Simulation summary

At the GGA-PBEsol level, ordered AlSb0.5As0.5 (#115) shows a calculated largest energy gap near the Fermi level of 0.619 eV and a calculated ε(lowest unoccupied) − ε(highest occupied) of 0.619 eV.
According to rev-vdW-DF2, the (11-20) Ga2CaAs2 surface (#166) (thickness t = 4.0 Å) has an ionization energy of 4.2 eV.